MAX-phase GaTi2C, (10-11) surface, C termination above Ga | r²SCAN | WF: 4.49 eV
Fe2Si (P-62m), (11-20) surface, ending in Fe over 3 Si | r²SCAN | WF: 4.64 eV
hexagonal ZnCuRh2Sr4 (P-6m2), (0001) surface, Sr termination above RhCu | r2SCAN+rVV10 | WF: 2.76 eV
β-MoB2 (R-3m), (0001) surface, ending in 2 B over Mo | r²SCAN | WF: 6.41 eV
tetragonal AlSc2Si2 (P4/mbm), (100) surface, a half layer of Al termination above Si | r²SCAN | WF: 4.26 eV
hexagonal GaNiTi (P-62m), (10-10) surface, Ga termination above Ni | r²SCAN | WF: 4.70 eV
tetragonal Co3Fe (P4/mmm), (001) surface, Co termination above Co and Co | r²SCAN | WF: 3.93 eV
YbMg2Sb2 (P-3m1), (0001) surface, ending in Mg over Sb | r2SCAN+rVV10 | WF: 2.77 eV
ZrTi7N8 (Fm-3m), (110) surface, ending in ZrTi3N4 over Ti4N4 | r²SCAN | WF: 2.83 eV
hexagonal VNb3S6 (P6322), (10-11) surface, S termination above S, Nb, S, S, Nb, S, S, Nb, S and V | r²SCAN | WF: 5.07 eV
tetragonal ZnNi4Ca2P3 (P-4m2), (100) surface, CaNi2P2 termination above CaNi2ZnP | r²SCAN | WF: 3.86 eV
orthorhombic In4PdCe (Cmcm), (001) surface, In termination above In and CePdIn | r²SCAN | WF: 4.18 eV
tetragonal In8CoHo2 (P4/mmm), (001) surface, 2 In termination above HoIn | r²SCAN | WF: 4.36 eV
cubic InZrPt2 (Fm-3m), (111) surface, Pt termination above Zr | r²SCAN | WF: 4.59 eV
cubic Al7Sr8 (P213), (110) surface, Sr termination above Sr (out of SrAl), Sr, Al (out of SrAl) and 2 Al | r²SCAN | WF: 2.47 eV
YbPdPb (P-62m), (11-21) surface, ending in 2 Pd over 2 Yb | r²SCAN | WF: 3.55 eV